First-principles data

compound	symmetry	system	functional	remark	result
Sn₅Ge₃Si₄	Pm	-	v2-sregTM	-	density of states within about 0.4 eV of the Fermi level 0.096 states/eV per atom
barium strontium calcium oxide (Ba₂SrCaO₄)	P2/m	neutral V_Ca, supercell of 32 atoms	r²SCAN+D4	-	net spin moment of the cell 2 μB; largest spin moment on one atom 0.416 μB
rhodium indium sulfide (RhIn₂S₄)	Imma	N_S (next to 3 In and 1 Rh), 1 out of 16	r2SCAN meta-GGA	-	substitution energy 1.8 eV
cadmium monoxide	Pmmn	neutral V_Cd (site 1 of 2), supercell of 24 atoms	r2SCAN meta-GGA	-	mean outward shift of the defect site's first shell of neighbours 0.100 Å; largest shift of a host atom 0.116 Å
(010)-oriented sigma-dinickel diphosphate surface	-	film 14.7 angstroms in thickness	r2SCAN meta-GGA	not the ground state	largest spin moment on one atom 1.734 μB
(110)-oriented intermetallic Ta₄WMo₅ surface	P4/mmm	film 6.8 angstroms in thickness	r2SCAN meta-GGA	-	surface energy 3.1 J/m2
intermetallic RuCo₂Cu	R3m	-	optB88-vdW	-	density of states within about 0.4 eV of the Fermi level 1.274 states/eV per atom; spin polarisation near the Fermi level -27.77 %; largest spin moment on one atom 1.610 μB
magnesium cadmium sulfide (MgCd₂S₃)	Immm	Br_S (site 2 of 2), 1 out of 15	r2SCAN meta-GGA	-	lattice constant a 3.823 Å; lattice constant b 5.391 Å; lattice constant c 11.55 Å; mean distance from the doped site to its 6 nearest neighbours 2.903 Å; change in volume per atom 1.829 %
platinum palladium selenide (Pt₂PdSe₆)	P3̄1m	-	MS0	-	density of states within about 0.2 eV of the Fermi level 0.223 states/eV per atom
Al₄PAs₃	Pm	neutral Asᵢ, 32-atom cell, chemical potentials of the pure elements	MS-PBEl	doubtful: it includes the strain energy of another functional's geometry	defect formation energy 3.2 eV
intermetallic Ca₂Ir₂Ga	Immm	-	PET-OMAD-S (machine-learned potential)	-	shear modulus (Hill average) 39.78 GPa; Young's modulus (Hill average) 105.1 GPa; Poisson's ratio (Hill average) 0.321; longitudinal speed of sound in a polycrystal 4.120 km/s; transverse speed of sound in a polycrystal 2.114 km/s; elastic Debye temperature 260.0 K
Ta2WSi2	P4/mbm	-	r2SCAN meta-GGA	-	energy of formation -0.4 eV/atom
scandium silver germanide (ScAgGe)	P6̄m2	(112̄0)-oriented surface, film 6.5 angstroms in thickness	HSE06 hybrid DFT	-	calculated band gap 0.0 eV
strontium gallium arsenide (Sr₃Ga₂As₄)	C2/m	-	DFT (PBEsol)	-	energy of formation -0.8 eV/atom
MgGeSn₂O₆	R3	-	TASK	-	calculated widest gap near the Fermi level 2.881 eV; calculated gap between filled and empty levels 2.881 eV
pyrite-type iridium(IV) oxide	-	Co_Ir, 1 out of 16	r2SCAN meta-GGA	-	substitution energy -0.6 eV